NiBa2Ge (R3m, #160), neutral nickel monovacancy, pure-element reservoirs, 28-atom supercell | PET-OMat-S (machine-learned potential) | defect formation enthalpy ΔHf: 0.48 eV
HgRh2Pd2La (Imm2, #44) | MACE-MPA-0 (machine-learned potential) | bulk modulus K: 111 GPa
Si5C (Cm, #8), substitutional antimony impurity at the silicon site (site 3 of 10), 1/30 substitution | N12 | near-Fermi-level density of states (DOS, window half-width ≈ 0.4 eV): 0.108 states/eV per atom
Co3Si (1 0 0) surface (Pmmn, #59), 5.9 Å slab | LDA (remark: doubtful: it includes the strain energy of another functional's geometry) | surface formation energy: 2.93 J m-2
ZrHf2N (1 0 0) surface (Cmmm, #65), 4.8 Å slab | PBEsol | surface formation energy: 1.93 J m-2
YbRh2 (Fd-3m), neutral Yb vacancy, 24-atom cell | r²SCAN+SOC (remark: doubtful; 4f moments left out) | net magnetic moment of the simulation cell (spin only): 2.706 μB
Zn3HgCdTe5 (R3m, #160) | HISS | calculated smallest direct gap: 1.481 eV | directionally averaged hole effective mass (harmonic mean): 0.249 m₀
AlTl2MgCa (F222, #22) | SevenNet-l3i5 (machine-learned potential) (remark: doubtful: it relaxed to a cell whose proportions differ from the given one's by over 8%) | volume: 26.3 A^3/atom
Al2Sr3Si2 (0 1 0) surface (Immm, #71), 7.1 Å slab | r2SCAN | vacuum work function: 3.37 eV
Ni2Pt (1 0 0) surface (C2/m, #12), 3.9 Å slab | PBEsol+DMFT | highest long-lived on-site d-electron moment in the paramagnetic (PM) phase: 0.830 μB | maximum instantaneous local moment of a d shell: 1.070 μB | quasiparticle mass renormalization: 2.743
chalcopyrite zinc tin arsenide | HSE06 | calculated largest energy gap near the Fermi level: 0.691 eV | calculated HOMO-LUMO gap: 0.691 eV; vs experiment: band gap = 0.7 eV
Hg4ZnSe2Te3 (Imm2), (100) surface, 8.9 Å film | PBEsol+D3 | electron affinity: 4.18 eV
ZnPd6W (P4/mmm, #123), neutral palladium on the zinc site, supercell of 32 atoms | r2SCAN | near-Fermi-level density of states (DOS, window half-width ≈ 0.4 eV): 0.479 states/eV per atom
PtRuHfSi2 (1 0 0) surface (I-4m2, #119), 5.9 Å slab | r²SCAN+rVV10+SOC | near-Fermi-level density of states (DOS, window half-width ≈ 0.2 eV): 0.661 states/eV per atom
Fe2Al3Si (Fd-3m), Au substituting for Fe, 1 in 8 | r2SCAN | spin polarisation in the vicinity of the Fermi level: -11.75 % | highest spin magnetic moment among all atomic sites: 1.500 μB
SnZn2Sc2 (P4/mbm, #127), neutral tin monovacancy, pure-element reservoirs, 30-atom supercell | HSE06 (remark: doubtful: it includes the strain energy of another functional's geometry) | defect formation enthalpy ΔHf: 2.53 eV
NiIr (10-10) surface (R-3m, #166), 4.6 Å slab | PBEsol | vacuum work function: 5.25 eV
CdMg2TeO6 (R3, #146) | r2SCAN | a: 5.274 angstrom | length of lattice vector c: 14.27 angstrom
AlRuTi4N2 (P-6m2, #187), substitutional antimony impurity at the ruthenium site, 1/4 substitution | HSE06 | near-Fermi-level density of states (DOS, window half-width ≈ 0.4 eV): 0.357 states/eV per atom
Zr8CN2 (0 1 0) surface (C2/m, #12), 7.7 Å slab | PBEsol | near-Fermi-level density of states (DOS, window half-width ≈ 0.2 eV): 0.902 states/eV per atom
AlAu4 (0 0 1) surface (P213, #198), 10.4 Å slab | PBEsol | vacuum work function: 4.87 eV
Sn3GaRh4La2 (P-4m2, #115), neutral gallium on the lanthanum site, pure-element reservoirs, 30-atom supercell | r2SCAN | defect formation enthalpy ΔHf: 2.73 eV
In2RaP2 (P63/mmc, #194), neutral indium interstitial, supercell of 30 atoms | r2SCAN (remark: doubtful) | net magnetic moment of the simulation cell (spin only): 0.328 μB | highest spin magnetic moment among all atomic sites: 0.006 μB
ZnHg2CdTe4 (P-42m, #111), neutral mercury on the cadmium site, supercell of 32 atoms | r²SCAN50 | calculated largest energy gap near the Fermi level: 3.095 eV | calculated HOMO-LUMO gap: 3.095 eV
Pd2Mg (0 1 0) surface (Pnma, #62), 8.2 Å slab | PBEsol | near-Fermi-level density of states (DOS, window half-width ≈ 0.2 eV): 0.340 states/eV per atom
PtRu4 (P63/mmc, #194), substitutional gold impurity at the platinum site, x_Au = 16.7% | r2SCAN | near-Fermi-level density of states (DOS, window half-width ≈ 0.4 eV): 0.912 states/eV per atom
Ag6SnSb (P4/mmm), Mg substituting for Sn, 1 in 4 | HSE06 (remark: doubtful) | ΔE_sub: -0.41 eV
CuCo7 (Imm2, #44) | PBEsol | net spin moment: 1.40 μ_B/atom
AlNi2Mg (1 1 0) surface (Fm-3m, #225), 6.2 Å slab | r2SCAN | mean NN distance: 2.463 angstrom | slab thickness between the outermost nuclei: 4.802 angstrom | minimum distance between any two atoms: 2.380 angstrom
In2GaAs3 (Cmc21), (100) surface, 8.2 Å film | rMS-RPBEl | ionization potential: 4.98 eV
Zn2MgBa (R-3m, #166), substitutional silver impurity at the magnesium site, x_Ag = 25% | r2SCAN | near-Fermi-level density of states (DOS, window half-width ≈ 0.4 eV): 0.636 states/eV per atom
Al2Ag3Ni2Cu (Pmm2, #25) | PBEsol | volume: 13.7 A^3/atom